| compound | system | method | remark | Marcus-theory energy barrier to electron capture, initial charge 0 [eV] |
|---|---|---|---|---|
| 4H-silicon carbide | complex formed by fluorine incorporated on the carbon sublattice and the carbon vacancy, C_k–C_k site pair, M(q = 0) = 1 μ_B, M(q = -1) = 0 μ_B | hybrid DFT (HSE06) | other motions may carry the capture; the carrier changes its orbital on the way; one vibration describes it poorly; such barriers missed their lab check, and real ones can be far lower | 0.04 |